Computed values

Al4NbPt2W2 (C222), external pressure of 4 GPa / DFT-HSE06 / volume: 15.1 Å³/atom
PPt5Sc (P4/mmm) / rMS-RPBEl / volume: 15.4 Å³/atom
Pt2CoPdNi4Si4 (Amm2) / PET-OMat-S (machine-learned potential) / formation energy: -0.59 eV/atom
CaLi2Mg2N6Si2Sr (C2) / DFT-PBEsol / calculated band gap: 2.96 eV
NbMoIr2Co4 (Cmmm) / DFT-r2SCAN (remark: doubtful: it includes the strain energy of another functional's geometry) / formation energy: -0.12 eV/atom
MnPt7 (Cmmm), (001) biaxial strain, ε = -1.5% / SevenNet-l3i5 (machine-learned potential) / energy relative to the unstrained cell: 5.276 meV/atom / mean in-plane stress, positive in tension: -3.831 GPa
HgSb4Sn2Zn (Ama2) / DFT-HSE06 (remark: doubtful: it includes the strain energy of another functional's geometry) / formation energy: -0.04 eV/atom
LuWO4 (Cmmm) / DFT-PBEsol / calculated band gap: 0.00 eV
C2N2Se2Sn (P-1), external pressure of 2 GPa / DFT-HSE06 / calculated band gap: 2.80 eV
Cr4InMo (F-43m), in the MoCr4Al lattice / DFT-PBEsol / density of states within about 0.2 eV of the Fermi level: 0.677 states/eV per atom / shear modulus (Hill average): 117.2 GPa / Young's modulus (Hill average): 310.3 GPa / elastic constant C11: 436.3 GPa / elastic constant C12: 220.8 GPa / elastic constant C44: 124.0 GPa
MnN2Si (R-3m) / DFT-PBEsol (remark: not the ground state) / net magnetic moment: 0.00 μB/atom
CuGa2O6Si (P-6m2) / rev-vdW-DF2 / density of states within about 0.2 eV of the Fermi level: 0.232 states/eV per atom